Calculated properties

Crystal  Symmetry  Case  Theory  Remark  Result
Nb3Mo3PbGe  R3  +3% uniaxial strain along [0001]  HSEsol+SOC  -  density of states within about 0.2 eV of the Fermi energy 0.337 states/eV per atom
Pd2Ni  I4/mmm  spins ferromagnetic  r²SCAN  -  formation energy from the elements -0.02 eV atom⁻¹
TiSn3S8  P3m1  -1% uniaxial strain along [1-100]  r2SCAN+D3(BJ)  -  computed bandgap 0.81 eV
nickel(III) fluoride  R-3  -  PBEsol+SOC  -  largest atomic spin magnetic moment 1.231 μ_B; largest orbital moment magnitude on any atom 0.091 μ_B
SrFe2HfO6  P-6m2  -  PBEsol+DMFT  -  maximum dynamically screened moment of a d shell in the paramagnetic state 4.828 μ_B; max. instantaneous d moment 4.845 μ_B
langasite-type La3Ga5SnO14  -  -3% biaxial strain in the (0001) plane  PET-OMAD-S (machine-learned potential)  -  total energy per atom referenced to zero strain 15.41 meV atom⁻¹; average of the two in-plane principal stresses (tension taken as positive) -6.296 GPa
Ta2Mo3  I4/mmm  -  PET-OMat-S (machine-learned potential)  without LO-TO splitting  ω_max(Γ) 258 cm⁻¹
Ni5Co2Cu4  Cm  -  r²SCAN  -  magnetic moment 0.61 Bohr magnetons per atom
PtGe6S2Se5  C2/m  at 1 GPa  PBEsol  -  lattice constant a 12.83 Å; lattice parameter b 3.803 Å; c-axis lattice parameter 11.75 Å; ρ 6.394 g/cc; average nearest-neighbor distance 2.558 Å; minimum first-shell coordination distance d_min of Ge 2.555 Å
HfAuAg  I4mm  -  LDA  without LO-TO splitting  ω_max(Γ) 185 cm⁻¹
AlGaO3  C2/c  +1.6% biaxial strain in the (001) plane, other dimensions held  SOGGA  -  electron band mass 0.31 m0
ordered In0.5Ga0.5P0.5Sb0.5  P3m1  -  WC  -  cell volume per atom 27.0 A^3/atom
NbW3S3Se5  P3m1  -  TASK  -  density of states within about 0.4 eV of the Fermi energy 0.201 states/eV per atom
UCoP2  P4/nmm  +3% uniaxial strain along [001]  LDA+SOC  -  magnetic moment 0.29 Bohr magnetons per atom
Ag2CdSnSSe3  Amm2  -  PBEsol  -  cell volume per atom 26.4 A^3/atom
Au6Al  R-3  at 5 GPa  r²SCAN  -  R(589 nm) 76.36 %; imaginary refractive index (589 nm) 3.520; refractive index n (λ = 193 nm) 1.687; imaginary refractive index (193 nm) 1.488
AgAu3Al4O8  R-3m  -  HSE06  -  K0 186 GPa
CO2  Pbcn  at 3 GPa  DD-r2SCANH  -  computed smallest valence-to-conduction band gap at the same k-point 11.69 eV
FePtAl2  P4/mmm  -  SevenNet-0 (machine-learned potential)  without LO-TO splitting  ω_max(Γ) 366 cm⁻¹
PuCl3  -  sheet  r²SCAN  -  electron affinity (EA) 5.49 eV
TiPdGeSi  Pmn21  on the lattice of TiNiGeSi  r²SCAN  -  average nearest-neighbor distance 2.470 Å; average of the 11 shortest interatomic distances from the Pd site 2.693 Å
C18H14O2Se2  P-1  -1.5% biaxial strain in the (001) plane  r2SCAN+D3(BJ)  -  hole eff. mass (directional harmonic avg.) 1.454 m0; total energy per atom referenced to zero strain 0.295 meV atom⁻¹; average of the two in-plane principal stresses (tension taken as positive) -0.306 GPa
CaCu3SiGe3O12  R-3  -  PBEsol  -  magnetic moment 0.15 Bohr magnetons per atom
Ga4Al3Sb4As3  Imm2  -  PBEsol  -  electron band mass 0.05 m0
PbCdSn2Se4  P2  -  PBEsol  -  formation energy from the elements -0.46 eV atom⁻¹
VWS4  C2/m  -  r2SCAN+D3(BJ)  -  cell volume per atom 17.4 A^3/atom
UPd2Ge2  I4/mmm  -  BEEF-vdW  -  cell volume per atom 18.9 A^3/atom
ZnSc2SnO6  R3  on the lattice of ZnIn2SnO6  PBEsol  -  electron band mass 0.42 m0
K3BAs2  C2/c  -  r²SCAN  -  formation energy from the elements -0.51 eV atom⁻¹
GeSiO4  P-421m  -0.8% biaxial strain in the (001) plane  rigid-ion Morse (force field)  -  cell volume per atom 8.8 A^3/atom
YPd2Zn3  P6/mmm  -  HSE12s+SOC  -  cell volume per atom 17.3 A^3/atom
Na2SnCl4  Cmmm  on the lattice of Na2SnBr4  PET-OMat-S (machine-learned potential)  -  K0 7 GPa